DFT results

| formula | symmetry | case | theory | remark | result |
|---|---|---|---|---|---|
| antipolar orthorhombic (Pbca) ZrO2 co-doped with 6.25 cat.% Ca and 6.25 cat.% W | - | stress-free, one quasi-random Zr28Ca2W2O64 cell | LDA | not checked against measurements | ΔE vs. Pca2_1 -12.5 meV per formula unit |
| non-crystalline ZrO2 layer over a non-crystalline Al2O3 underlayer | - | O atom (bonded to 1 Al at 1.82 Å and 2 Zr at 2.08 to 2.13 Å; 2.5 Å from the defect's centre; at the interface) at an O vacancy (charge 0; 1.8 Å into the amorphous ZrO2 from the interface) in a stack | HSE06 ΔSCF | atoms' shifts narrowly missed their lab check; one small model of the interface | O 1s core-level shift relative to the same atom in the defect-free structure 0.06 eV |
| non-crystalline Y2O3 | - | reaction Y-O + H2 → Y-H + H-O of one molecule with one Y-O bond, at one 2.29 Å bond picked for a low transition state, with the attacked Y bonded to 6 O, and the leaving O to 3 Y at angles of 104° and 151° to the bond | r2SCAN+rVV10 | this method missed its lab check on reaction energies; a learned potential made the glass; other bonds change too; the search is unsure in glasses with a metal; the attacked bond doesn't fully break | ΔEr with respect to the isolated gas molecule and the empty glass host (exothermic if < 0) -0.04 eV |
| ZrSiO4 | I41/amd | Ru(Si) | r²SCAN | - | d_min(Ru–O), q = +3 1.72 angstrom; magnitude of the Ru displacement from its lattice site for defect charge +3 0.20 angstrom; d_min(Ru–O), q = +2 1.75 angstrom; magnitude of the Ru displacement from its lattice site for defect charge +2 0.23 angstrom; d_min(Ru–O), q = -2 1.95 angstrom; magnitude of the Ru displacement from its lattice site for defect charge -2 0.01 angstrom |
| monoclinic ZrO2 | P21/c | nearest-neighbor Ga(Zr)–N(O) pair, charge +1, spin 1/2, on the O site with 3 Zr at a mean 2.09 Å, about C1 symmetry, nucleus: Zr with 6 O at 2.03 to 2.30 Å and 1 N at 2.23 Å, 2.23 Å from the atom with the most spin | r2SCAN on HSE06 geometries | this charge is never the stable one | quadrupole interaction constant eQV_zz/h for zirconium-91 -51.9 MHz; Voronoi spin population of the atom -0.012 electrons |
| surface reaction CH3OH* → CH3O* + H* over Rh(111) in the presence of 1.3 adsorbed acac groups per nm² | - | 1.57 nm² cell, acac: acetylacetonate | r2SCAN+rVV10//rev-vdW-DF2 | the same calculation in rev-vdW-DF2 missed its lab check on clean surfaces' barriers; the slab's lower magnetic state isn't used; the clean surface's cell may differ in width | ΔETS relative to the clean surface (gas-phase reference for both) -0.06 eV |
| Ir(100) slab, initially bare, with F surface coverage of 0.9 atoms per square nanometre | - | 1.18 nm² cell | RPBE//r2SCAN+rVV10 | r2SCAN+rVV10 missed its lab check on level shifts | work function (WF) 5.49 eV; Φ(modified) − Φ(unmodified) 0.09 eV |
| zinc-blende SiC (3C, F-43m) with 6.25% Zn substitution on the C sublattice (3.0×10²¹ dopants/cm³) | - | periodic array of neutral dopants, at the undoped r2SCAN lattice, no spin-orbit coupling | r²SCAN | not checked against measurements | magnetic moment per dopant atom 2 Bohr magnetons; local magnetization on Zn 0.38 Bohr magnetons; magnetic moment on the ligands of Zn 0.40 Bohr magnetons |
| Si(100)-(2×1), with one Br on each dimer atom | - | O atom (in Cl2MoO2; bonded to Mo) of reacted MoO2Cl2 (turned into BrCl2MoO2 (with Br from the slab, on Si)), coverage 0.85 per nm² | r2SCAN on r2SCAN+rVV10 geometries | other products may be lower | ground-state Bader charge of O -0.68 e |
| wurtzite GaN | P63mc | Fe on Ga's site next to Ge on Ga's site, charge +1, spin 5/2, about Cs symmetry, nucleus: Ga with 4 N at 1.94 to 1.95 Å, 3.18 Å from the atom with the most spin, mean of 2 alike | r2SCAN on HSE06 geometries | the sign means little, as η is near 1 | ⁶⁹Ga quadrupole coupling constant 3.66 MHz |
| bare NiAl(110) | - | ordered monolayer of the phosphonic acid C4H11O3P (R-PO(OH)2 → RPO3* + H2, R = butyl), 4.33 molecules per nm², 1 per cell | BEEF-vdW on rev-vdW-DF2 geometries | this kind of calculation missed its lab check; such changes were mostly too negative | change in work function after coating (Δφ) -1.99 eV |
| LaCl3(s) | P63/m | etch reaction LaCl3(s) + 2 H2O(g) → LaCl(OH)2(g) + 2 HCl(g) | HSE06-D3(BJ)//r2SCAN+rVV10 | only r2SCAN+rVV10 has a lab check's verdict | energy change of the overall reaction per etched atom 4.93 eV |
| amorphous In-Ga-Zn oxide (In:Ga:Zn = 10:1:1) | - | In atom (neighbours O at 2.10, 2.11, 2.13, 2.14 and 2.26 Å; nearest metal In at 3.15 Å; 4.48 Å from the defect) at an O vacancy (charge +1; the missing O was bonded to 2 In and 1 Ga; nearest metals In at 1.8 Å, In at 2.2 Å, Ga at 2.8 Å, In at 3.2 Å and In at 3.5 Å) | r²SCAN | not checked against measurements; a learned potential made the glass; it may ionize in a larger cell; this method's Ga and In couplings were 30 to 70% too small in two measured radicals; the isotropic part lacks core polarization; this form is never the stable one in HSE06 | a_iso(¹¹⁵In) 76.2 MHz; ¹¹⁵In HFCC (smallest-magnitude principal component) 73.7 MHz; ¹¹⁵In HFCC (intermediate-magnitude principal component) 73.8 MHz; principal ¹¹⁵In hyperfine coupling constant of greatest magnitude 80.9 MHz |
| clean Cu(111) | - | one impact of a neutral 25 eV Cl atom, incident along the normal, aimed at a point 0.1 Å from the highest Cu atom, on a line that passes 0.10 Å from Cu at the top and 1.36 Å from Cu 2.1 Å below the top, slab at 0 K, depths below the host's highest atom, negative above it | r2SCAN molecular dynamics | one trajectory, not a mean | E_kin,slab(t = 46.8 fs) 16.79 eV; E_kin,slab(t = 64.2 fs) 11.40 eV; E_kin,slab(t = 82.7 fs) 12.59 eV; E_kin,slab(t = 103.6 fs) 9.04 eV; E_kin,slab(t = 126.9 fs) 7.25 eV; E_kin,slab(t = 169.7 fs) 6.15 eV |
| amorphous In-Zn oxide (In:Zn = 1:5) | - | Zn atom (bonded to 4 O at 1.93 to 2.08 Å), defect-free, quenched sample 6 | r²SCAN | such values missed their lab check; a learned potential made the glass | ⁶⁷Zn quadrupole coupling C_Q (eQV_zz/h) 30.8 MHz; quadrupole asymmetry parameter η 0.70 |
| hexagonal GeO2 | - | nearest-neighbor Al(Ge)–N(O) pair, in its lowest form at each charge | HSE06 | the pair may not be bound; the supercell may bias an open shell's anisotropy; not checked against measurements | thermodynamic transition level ε(0/-1) relative to the valence band maximum at a hydrostatic volumetric strain of -1.5% 2.984 eV; thermodynamic transition level ε(0/-1) relative to the valence band maximum at a hydrostatic volumetric strain of +1.5% 3.009 eV; thermodynamic transition level ε(0/-1) relative to the valence band maximum under -2% biaxial strain in the (001) plane 2.967 eV; thermodynamic transition level ε(0/-1) relative to the valence band maximum under +2% biaxial strain in the (001) plane 3.003 eV; (0/-1) charge transition level above the VBM at -1% strain under uniaxial stress along [100], most favorable defect orientation 3.009 eV; (0/-1) charge transition level above the VBM at +1% strain under uniaxial stress along [100], most favorable defect orientation 3.003 eV |